Computed values

Crystal	Symmetry	System	Method	Remark	Dipolar hyperfine coupling constant of ¹⁸¹Ta (T in A∥ = a$_{iso}$ + 2T) [MHz]
rutile SnO$_2$	P4$_2$/mnm, No. 136	vacancy–Ta defect pair (VSn–TaSn), charge -2, spin 1/2, about C1 symmetry, nucleus: Ta with 6 O at 1.82 to 2.15 Å, part of the defect, 5.03 Å from the atom with the most spin	HSE	transition-metal guests' couplings missed their lab check; the isotropic part lacks core polarization; in a test radical the isotropic part was over 25% off the all-electron value	0.07